Formula & Symmetry & System & Method & Result \\
\hline
infinite-layer CaCuO₂ & - & - & PBEsol & ΔHf -1.85 eV atom⁻¹ \\
ZrPd₂Au & I4/mmm, tetragonal & at p = 20 GPa & HSE06 & density of states within about 0.2 eV of the Fermi energy 0.253 states/eV per atom; mean magnitude of the group velocity on the Fermi surface 7.410 10⁵ m/s \\
KNaCdSe₂ & I-4m2, tetragonal & at the lattice parameters of KNaCdTe₂ & r2SCAN & calculated energy band gap 1.41 eV \\
ScYO3 & R-3 & - & r2SCAN & volume 13.0 Å^3/atom \\
Nb₂TiC₃ & Immm, orthorhombic & - & PBEsol & min. optical phonon freq. at Γ (imag. as negative) 192.4 1/cm; electron-phonon coupling constant λ 0.573; electron mean free path (EMFP) at 300 K 5.641 nm \\
RbIrS2 & P-3m1 & - & DD-r2SCANH & calculated direct gap Eg,dir 2.547 eV \\
YZrSb2 & C2/m & - & r2SCAN & density of states within about 0.4 eV of the Fermi energy 0.475 states/eV per atom \\
K₃In₂I₅ & C2/m, monoclinic & - & LDA & volume 39.4 Å^3/atom \\